DFT results

- β-Si3N4(0001) with 6.0 NH2 and 6.0 NH per nm², reaction N-H* + As(NMe2)3 → N-As(NMe2)2* + HNMe2 (first ligand exchange), 1.50 nm² cell: HSE06-D3(BJ)//r2SCAN+rVV10 slab LUMO energy relative to vacuum after the reaction step (any gaseous product removed) -0.86 eV
- hydroxylated α-cristobalite SiO2(101) (single silanols, 4.9 OH/nm²), reaction O-H* + Sn(OMe)4 → O-Sn(OMe)3* + MeOH (first ligand exchange), cell area 1.63 nm²: HSE06-D3(BJ)//r2SCAN+rVV10 slab LUMO energy relative to vacuum after the reaction step (any gaseous product removed) -2.50 eV
- fully H-terminated diamond(111) (1 ML, one H per top-layer C), etch step (*C)3CH + CH3(g) → (*C)3C• + CH4(g) (CH3• taking H), cell area 0.88 nm²: HSE06-D3(BJ)//r2SCAN+rVV10 (remark: its k-points omit Γ, so the gap may be too wide) lowest unoccupied energy level of the slab relative to vacuum after the reaction step and removal of any gaseous product -1.50 eV
- Si(100)-(2×1), with one H on each dimer atom, reaction Si-H* + Y(MeCp)3 → Si-Y(MeCp)2* + MeCpH (ligand exchange on a hydrogen-ended surface), 1.18 nm² cell: HSE06-D3(BJ)//r2SCAN+rVV10 (remark: its k-points omit Γ, so the gap may be too wide) slab LUMO energy relative to vacuum after the reaction step (any gaseous product removed) -2.46 eV